Computed values

With r²SCAN, we obtain for InAl2Ti6N3 (space group C2/m) an average volume per atom of 13.5 Å³ per atom.
Calculations on AlCr2B2 (space group Cmmm) with HSE06 yield an average volume per atom of 9.1 Å³ per atom.